Simulation summary

DFT-r2SCAN gives MgPd15Bi4 [#123] a formation energy of -0.3 eV/atom. r2SCAN+U gives CrTiSnO6 [P42nm] a formation energy of -2.4 eV/atom. DFT-r2SCAN predicts that Y6C2TeS3 [C2/m] has a formation energy of -1.6 eV/atom. DFT-r2SCAN gives Mn2Pd5Pt2 [P-1] a formation energy of -0.3 eV/atom. r2SCAN+rVV10 predicts that La4TeSeS2 [#10] has a formation energy of -2.2 eV/atom. DFT-r2SCAN predicts that TbCd3 [#194] has a formation energy of -0.3 eV/atom. r2SCAN+rVV10 gives InTaSe4 [#12] a formation energy of -0.7 eV/atom. DFT-r2SCAN gives Ca5Ge5Si2 [#12] a formation energy of -0.5 eV/atom.